Calculated properties

orthorhombic Ta2PtPd (Cmmm)
functional: HSE06
remark: doubtful: it includes the strain energy of another functional's geometry
ΔHf: -0.57 eV per atom